First-principles data

r²SCANh predicts that UZr23CO23N16 (Pm, monoclinic) has an energy of formation of -2.83 eV per atom.

r²SCAN+rVV10 predicts that Ag4Hg3Sn2Se9 (P1, triclinic) has a density of 6.79 g/cm³, an energy above competing phases of 28 meV/atom and a cohesive energy of 2.81 eV/atom.

HSE06 hybrid DFT predicts that ZnVO3F (Pmn2_1, orthorhombic) has a computed band gap of 2.84 eV.

r2SCAN meta-GGA predicts that Li2Y2Zr5N8 (P-3m1, trigonal) has a density of 6.14 g/cm³, an energy above competing phases of 65 meV/atom, a cohesive energy of 6.31 eV/atom and a states at Fermi level of 0.22 per eV per atom.

band alignment (HSE06, as a correction to r²SCAN) gives the (42-1) face of monoclinic Gd2MoO6 (remark: about 1.6 eV less on a face of like energy) a barrier for electrons from InP by HSE06 of 0.63 eV and a limiting barrier from InP by HSE06 at the most stable face of 0.63 eV.

r2SCAN meta-GGA predicts that Y2BeAlBO7 (P21) has a net moment of 0.00 μB per atom.

DFT (PBEsol) gives the (10-11) face of WMo3N4 (P6_3mc, hexagonal) a surface energy of 2.51 J/m².

r²SCANh predicts that PdGe11O24 (P-1, triclinic) has an energy of formation of -1.67 eV per atom.

B3LYP gives Nb6As5S4 (P-62m, hexagonal) a volume of 19.6 Å³ per atom.

r2SCAN meta-GGA predicts that the (110) face of LiZn2GaO4 (Pmn2_1, orthorhombic) has a surface energy of 0.99 J/m².

r2SCAN meta-GGA gives Ba2LaC10O3 (Pmm2, orthorhombic) (species: CO) an energy to give off CO of 3.85 eV per molecule and a mass that the first step gives off as CO of 3.9 %.

r2SCAN meta-GGA gives Gd2V2O2Se3 (R-3m, rhombohedral) an energy of formation of -2.29 eV per atom.

r²SCAN+rVV10 predicts that the (120) face of orthorhombic ZnSiN2 has a surface energy of 2.47 J/m².

r2SCAN meta-GGA gives the (10-1) face of Na4Ag4GaAl7O16 (P1, triclinic) a surface energy of 1.29 J/m².

r2SCAN meta-GGA gives Hf6Ga2Pb3C3 (P-3m1, trigonal) an energy of formation of -0.66 eV per atom.

r2SCAN meta-GGA predicts that the (011) surface of KSc2NbS4 (P2/c) (remark: perhaps lowered by a distortion) has a surface energy of 0.60 J/m².